With r2SCAN, we obtain for interstitial N next to interstitial N in monoclinic HfO2 in P21/c (charge +4, Ci symmetry, atom: one of the defect's two N, with 2 O, 1 N and 4 Hf as neighbours) a maximum eigenvalue of the atom's 3×3 on-site Hessian block (all other atoms frozen) of 37.9 eV/Å², a self-force constant along the middle principal axis with the rest of the lattice frozen of 28.9 eV/Å² and a minimum principal value of the onsite force-constant tensor Φii (all other atoms clamped) of 24.1 eV/Å².

Calculations on the (C_i–Sn_Si) defect complex in diamond cubic Si (charge 0, Cs symmetry, atom: the defect's C, with 3 Si as neighbours) with r2SCAN yield a maximum eigenvalue of the atom's 3×3 on-site Hessian block (all other atoms frozen) of 40.7 eV/Å², a self-force constant along the middle principal axis with the rest of the lattice frozen of 26.0 eV/Å² and a minimum principal value of the onsite force-constant tensor Φii (all other atoms clamped) of 1.56 eV/Å².

With r2SCAN, we obtain for the (Zr_Si–F_O) defect complex in quartz (SiO2) in P3221 (charge +1, C1 symmetry, atom: the defect's F, with 1 Si as neighbours) a maximum eigenvalue of the atom's 3×3 on-site Hessian block (all other atoms frozen) of 35.3 eV/Å², a self-force constant along the middle principal axis with the rest of the lattice frozen of 3.65 eV/Å² and a minimum principal value of the onsite force-constant tensor Φii (all other atoms clamped) of 3.34 eV/Å².

Calculations on the (H_i–Ca_Ga) defect complex in hexagonal GaN (charge 0, Cs symmetry, atom: the defect's H, with 1 N as neighbours) with r2SCAN yield a maximum eigenvalue of the atom's 3×3 on-site Hessian block (all other atoms frozen) of 40.6 eV/Å², a self-force constant along the middle principal axis with the rest of the lattice frozen of 4.20 eV/Å², a minimum principal value of the onsite force-constant tensor Φii (all other atoms clamped) of 3.84 eV/Å² and a harmonic zero-point energy difference (H minus D) of 96 meV.

With r2SCAN, we obtain for the (C_i–P_Si) defect complex in 4H-SiC (4H polytype, charge -1, C1 but nearly Cs symmetry, atom: the defect's P, with 4 C as neighbours) a maximum eigenvalue of the atom's 3×3 on-site Hessian block (all other atoms frozen) of 50.2 eV/Å², a self-force constant along the middle principal axis with the rest of the lattice frozen of 28.6 eV/Å² and a minimum principal value of the onsite force-constant tensor Φii (all other atoms clamped) of 27.4 eV/Å².

With r2SCAN, we obtain for the (P_Si–C_Si) defect complex in β-Si3N4 in P63/m (charge -1, C1 symmetry, atom: the defect's C, with 3 N and 1 Si as neighbours) a maximum eigenvalue of the atom's 3×3 on-site Hessian block (all other atoms frozen) of 31.1 eV/Å², a self-force constant along the middle principal axis with the rest of the lattice frozen of 23.3 eV/Å² and a minimum principal value of the onsite force-constant tensor Φii (all other atoms clamped) of 20.6 eV/Å².